Computed values

The (10-10) surface of Nb3CN2 (P-62m) (4.4 Å film) was studied in r²SCAN, where its D(E) averaged from about 0.2 eV below to about 0.2 eV above E_F equals 0.751 states/eV per atom.

Within evGW0@r2SCAN, a neutral Bi vacancy (site 2 of 2) in ZnBi2MnO6 (R3) (30-atom cell) (remark: doubtful) is found to have a calculated widest gap in the density of states around E_F of 0.891 eV.

Within PET-OMat-S (machine-learned potential), Nb_Ta in S2TaTe2Zr (P3m1) (1 out of 4) (remark: doubtful: it includes the strain energy of another functional's geometry) is found to have a ΔE_sub of -0.18 eV.

Within HSE06, Cd substituting for Ni in Ni2B (I4/mcm) (1 in 16) is found to have a ΔE_sub of 1.83 eV.